## AuAl, (100) film, about 13 Å thick, with Tl for the outermost Al
r²SCAN results
theoretical energy gap: 0.00 eV

## In4Al3GaP8 (P3m1)
RPBE results
hole conductivity effective mass (directional harmonic mean): 0.318 m₀

## AuCu2Sn (Ama2, orthorhombic), (100) facet, 4.3 Å film
PBEsol results
near-Fermi-level density of states (DOS, window half-width ≈ 0.2 eV): 0.403 states/eV per atom

## AgScS2 (R3m, rhombohedral)
HSE06 results
theoretical minimum direct band gap: 3.085 eV

## BN (P-6m2, hexagonal), atomically thin sheet, 3 layers
rVV10 results
ionization potential: 5.83 eV

## Y2TaNbO8 (C2, monoclinic), V_O× defect (site 4 of 4), 24-atom cell, from the pure elements
MACE-MPA-0 (machine-learned potential) results
defect formation enthalpy ΔHf: 5.84 eV

## tetragonal WSi2, W_Si× defect, under -0.5% of biaxial strain in the (001) plane, 27-atom cell
LDA results
remark: doubtful
near-Fermi-level density of states (DOS, window half-width ≈ 0.4 eV): 0.323 states/eV per atom

## Li5CuCl6 (P3m1), Mg substituting for Li (site 2 of 5), 1 in 15
PBE results
theoretical largest energy gap near the Fermi level: 1.328 eV
theoretical highest occupied to lowest unoccupied eigenvalue gap: 0.000 eV